First-principles data

## loss of one H atom from adsorbed CH2C(CH2)NH2 to the surface, forming CH2C(CH2)NH* and H*, on Al-terminated CuAl2(001) (θ phase)
r2SCAN+rVV10//rev-vdW-DF2 results
remark: the same calculation in rev-vdW-DF2 missed its lab check
activation barrier from the adsorbed reactant: 1.00 eV

## the reaction Ru(cymene)* → Ru* + cymene* on Ru(10-11), cymene: p-cymene
r2SCAN+rVV10//rev-vdW-DF2 results
remark: the same calculation in rev-vdW-DF2 missed its lab check; the path may rise further; only an estimate, as no saddle converged
activation barrier from the adsorbed reactant: 1.19 eV